{"compound": "low-cristobalite SiO₂(101) (single-silanol coverage: 4.9 nm⁻²)", "system": "band of the S-H stretch of weakly hydrogen-bonded SH bonded to Mo (one mode per cell) at the reacting site after the step O-MoOCl3* + H2S → O-MoOCl2(SH)* + HCl (earlier: MoOCl4 binds at O-H and loses Cl as HCl), 1.6 nm² per periodic cell", "method": "r2SCAN+rVV10", "remark": "such values missed their lab check in r2SCAN+rVV10; the product may have lower forms", "harmonic normal-mode frequency [cm⁻¹]": 2625, "harmonic frequency ω of the deuterated analog (D for H) [cm⁻¹]": 1884}
{"compound": "otherwise H-terminated Si(110)", "system": "band of the Si-H stretch of SiH bonded to Ge and two Si (one mode per cell) beside the reacting site before the step PH3(g) → PH2* + H* (at two bonded surface atoms (bare Ge and bare Ge)), 1.3 nm² per periodic cell", "method": "rev-vdW-DF2", "harmonic normal-mode frequency [cm⁻¹]": 2048}
{"compound": "hydroxylated monoclinic HfO2(-111), with 2.3 terminal OH and 2.3 bridging OH per nm²", "system": "band of the bend of OH bonded to two Hf (the higher in wavenumber of 2 such; one mode per cell) at the reacting site before the step O-H* + GaEt3 → O-GaEt2* + C2H6, 1.3 nm² cell", "method": "rev-vdW-DF2", "remark": "such values missed their lab check in r2SCAN+rVV10", "harmonic normal-mode frequency [cm⁻¹]": 1080}
{"compound": "InGaZnO₄ (amorphous, surface OH: 6.9 nm⁻²)", "system": "band of the antisymmetric Si-O stretch of O bonded to Ga and Si (mixed with the Ga-O stretch of O bonded to Ga and Si; one mode per cell) at the reacting site after the step O-H* + O-SiH3* → (O)2SiH2* + H2 (earlier: SiH3(NiPr2) binds at O-H and loses NiPr2 as HNiPr2), 1.2 nm² per periodic cell", "method": "PBEsol", "remark": "such values missed their lab check in r2SCAN+rVV10; one small patch, and a learned potential made the glass; the product may have lower forms", "harmonic normal-mode frequency [cm⁻¹]": 948}
{"compound": "(0001)-oriented β-Si₃N₄ with 6.0 NH₂ and 6.0 NH surface species per nm²", "system": "band of the symmetric Si-N stretch of NH bonded to two Si (mixed with the rock of CH3 bonded to Si; symmetric Si-C stretch of CH3 bonded to Si; one mode per cell) at the reacting site after the step N-H* + SiMe3Cl → N-SiMe2Cl* + CH4, 1.5 nm² per periodic cell", "method": "rev-vdW-DF2", "remark": "such values missed their lab check in r2SCAN+rVV10; the product may have lower forms; less sure, as it couples to atoms that were held", "harmonic normal-mode frequency [cm⁻¹]": 707}
{"compound": "bare Ru(0001)", "system": "band of the bend of CH bonded to two C and Ru (mixed with the rock of CH3 bonded to C; the 3rd highest in wavenumber of 4 such; 2 modes per cell) at the reacting site after the step Cu(acac)2 → Cu(acac)* + acac*, 1.0 nm² cell", "method": "r2SCAN+rVV10", "remark": "such values missed their lab check in r2SCAN+rVV10; the product may have lower forms", "intensity-weighted mean harmonic frequency [cm⁻¹]": 917}